r2SCAN+rVV10 predicts that C10H10Cl6N2Os in Ibam, orthorhombic has an occupation n_2p per N atom of 2.8, an occupied N 2p band centre relative to the VBM of -7.81 eV, an occupation n_1s per H atom of 0.6, an occupied H 1s band centre relative to the VBM of -7.50 eV, an occupation n_5d per Os atom of 6.0 and an occupied Os 5d band centre relative to the VBM of -3.42 eV. r2SCAN+rVV10 gives RbMgBi in P4/nmm a theoretical min. direct gap of 0.91 eV and a theoretical SOC-corrected band gap of 0.30 eV. r2SCAN meta-GGA gives the Y-Ni-In compound YNiIn5 in P4/mmm, tetragonal an average Bader volume of Y of 16.7 Å³, an average Bader volume of Ni of 16.0 Å³ and an average Bader volume of In of 24.7 Å³. HSE06 hybrid DFT predicts that RhAsCl2 in P3m1, trigonal has a theoretical min. direct gap of 2.87 eV and a theoretical SOC-corrected band gap of 2.39 eV. r2SCAN+U shifted to the HSE06 gap gives AgNi2TeO6 in P1, triclinic a refractive index at 589 nm in a direction 61° from the b axis of 2.05, a refractive index at 589 nm at 31° to the c axis of 2.87 and a refractive index at 589 nm in a direction 29° from the b axis of 3.81. r2SCAN meta-GGA gives pyrochlore-type In2Si2O7 a shear modulus of 109 GPa, a Young modulus of 287 GPa, a Poisson's ratio of 0.32, a theoretical density of 6.30 g/cm³, a modulus of hydrostatic compression of 263 GPa and a universal anisotropy index A^U of 0.42. Experiment gives In2Si2O7 (C2/m) a density of 5112 kg/m³. r2SCAN + SOC predicts that Ba3InAs3 (barium indium arsenide) in Pnma, orthorhombic has a valence-band spin splitting of 0.00 meV, a valence-band spin-splitting constant of 0.00 eV Å, a spin splitting Δ_CB of 0.00 meV and a conduction-band spin-splitting coefficient α of 0.00 eV Å. r2SCAN meta-GGA gives FeRh2Pt in I-4m2 an average Bader volume of Fe of 9.8 Å³, an average Bader volume of Rh of 14.4 Å³ and an average Bader volume of Pt of 16.8 Å³. r2SCAN meta-GGA gives the Ca-Rh-Pd-Ga compound Ca2Rh3PdGa4 in P-4m2, tetragonal an average Bader charge of Ca of 1.44 e, an average Bader charge of Rh of -1.06 e, an average Bader charge of Pd of -0.72 e and an average Bader charge of Ga of 0.25 e. r2SCAN meta-GGA gives PdP4 (palladium phosphide) in P21/c, monoclinic a ħω_p of 3.68 eV, a √⟨v_F²⟩ of 4.27 ×10⁵ m/s, an interconnect figure of merit ρλ of 16.8 ×10⁻¹⁶ Ω m², an ω_p,min of 2.90 eV, a Drude plasma energy (maximum over directions) of 4.16 eV and a ρλ product along the best axis of 14.0 ×10⁻¹⁶ Ω m². r2SCAN+rVV10 predicts that C12H14CuN4O4 in Fdd2, orthorhombic has an average Bader charge of Cu of 1.17 e, an average Bader charge of C of 0.45 e, an average Bader charge of O of -1.25 e, an average Bader charge of N of -0.84 e and an average Bader charge of H of 0.12 e. r2SCAN meta-GGA predicts that the Zr-Cu-Ga compound ZrCu6Ga6 in Immm, orthorhombic has an average Bader charge of Zr of 1.45 e, an average Bader charge of Cu of -0.24 e and an average Bader charge of Ga of -0.01 e. r2SCAN+rVV10 shifted to the HSE06 gap predicts that Sr2P2S6·10H2O in P-1, triclinic has a photon energy hν at the 1 per micron onset of direct absorption of 4.71 eV, a theoretical energy difference ΔE (absorption onset minus band gap) of 0.15 eV, a photon energy hν at the 10 per micron onset of direct absorption of 5.04 eV, a coefficient of direct absorption for 589 nm light of 0.00 per μm and an ideal solar cell efficiency for a 0.5 μm thick absorber with direct absorption only of 0.0 %. r2SCAN + SOC predicts that CsMgMoCl6 in P312 has a local orbital moment on Mo for spin quantisation along the c axis of -0.055 μB and a Mo orbital moment for magnetization along [1 −1 0] of -0.056 μB. r2SCAN meta-GGA gives the Ca-Y-Pd compound CaYPd2 in P4/mmm, tetragonal a g(E_F) of 0.46 per eV per atom. r2SCAN meta-GGA predicts that La2Zn3Si6 in Cmcm has a lightness (L*) of 78, a CIELAB a* of 1, a b* value of -4 and a chroma (C*_ab) of 4.